Computed values

ordered Hf0.6Zr0.4O2 in I4/mmm, -1.5% (001) biaxial strain by r2SCAN => elastic strain energy 10.82 meV per atom, average in-plane stress (tensile positive) -10.50 GPa
ordered Ga0.5Al0.5P in P-4m2 by LDA => elastic constant C33 136.2 GPa, elastic constant C44 63.79 GPa, isotropic Poisson ratio (VRH) 0.269, empirically estimated Vickers hardness 7.521 GPa, longitudinal sound speed in the polycrystalline material 6.934 km/s, transverse acoustic velocity v_T in polycrystalline form 3.898 km/s
Ti3Al5 in Pmmm by PBEsol => near-Fermi-level density of states (DOS, window half-width ≈ 0.2 eV) 0.588 states/eV per atom
LaYO3 in P3m1, -0.75% strain applied along the [0001] axis by PBE (remark: doubtful) => harmonic average of the effective mass of holes over crystal directions 1.179 m₀